Computed values

A kink in the step along [1-11] on the (110) surface of W (Im-3m) (unreconstructed, from the vicinal (15 10 -3) surface with kinks 10.0 Å apart and terraces 8.8 Å wide, for the W atom with 13 neighbours within 3.28 Å) was studied in PBEsol, where its outward displacement from the bulk position normal to the vicinal surface equals 0.00 Å, its average change from bulk in the lengths of bonds to neighboring atoms equals -0.7 % and its εd − EF (occupied states only) equals -3.10 eV.